r²SCAN predicts that the (21-31) surface of HfRuGe [P-62m] has a surface energy of 2.1 J/m².